Al₄BaCaSe₄Te₄ (C222) / HSE (remark: doubtful: the cell and its end members may not have kept one structure) / BaAl₂Se₂Te₂–CaAl₂Se₂Te₂ mixing energy (Cccm endmembers as reference) 2.072 meV/atom